[rev-vdW-DF2] TaSiC2 [P-4m2], neutral C-on-Si antisite, 32-atom cell, from the pure elements (remark: doubtful: it includes the strain energy of another functional's geometry): energy of formation = 4.27 eV
[r2SCAN+D3(BJ)-ATM] In₂Ga₄PAs₅ [Cm], neutral missing Ga atom (site 3 of 4), 36-atom simulation cell, with respect to the elemental phases: energy of formation = 3.99 eV
[r2SCAN+D3(BJ)] CaZnAsH [R3̄m], neutral As-on-Zn antisite, 56-atom simulation cell, with respect to the elemental phases: energy of formation = 2.31 eV
[vdW-DF2] V₄Cr [R3̄m], neutral missing vanadium atom (14-fold site), 35-site supercell, μ_V at the V-rich limit (remark: doubtful: it includes the strain energy of another functional's geometry): energy of formation = 2.38 eV